First-principles data

| formula | theory | entropy change of the reaction at 298 K and 1 bar [J/(mol K)] | ΔZPE_rxn [kJ/mol] |
|---|---|---|---|
| the gas-phase ligand exchange NiCl2 + GeH4 → NiHCl + GeH3Cl | ωB97X-D3(BJ) | 30.4 | -3.6 |